Calculated properties

TaWC [No. 164]; PET-OMat-S (machine-learned potential); elastic constant C44: 112.1 GPa; Poisson's ratio (Hill average): 0.292
Hf4GeC2P [No. 187]; PET-OMat-S (machine-learned potential); elastic constant C44: 134.0 GPa; Poisson's ratio (Hill average): 0.230; longitudinal speed of sound in a polycrystal: 5.239 km/s; transverse speed of sound in a polycrystal: 3.101 km/s; elastic Debye temperature: 409.2 K
Cs2SiH6 [P-3m1]; PET-MAD-S 1.6 (machine-learned potential) (remark: doubtful: it relaxed to a cell whose proportions differ from the given one's by over 8%); elastic constant C44: 10.69 GPa; Poisson's ratio (Hill average): 0.219; longitudinal speed of sound in a polycrystal: 3.032 km/s; transverse speed of sound in a polycrystal: 1.818 km/s; elastic Debye temperature: 238.3 K
Bi2PoSe2 [No. 160]; PET-MAD-S 1.6+D3(BJ) (machine-learned potential); elastic constant C44: 19.30 GPa; Poisson's ratio (Hill average): 0.288